{"compound": "CoAg", "space_group": "P4/nmm", "method": "EAM (force field)", "remark": "without LO-TO splitting", "highest zone-center phonon frequency [cm⁻¹]": 257}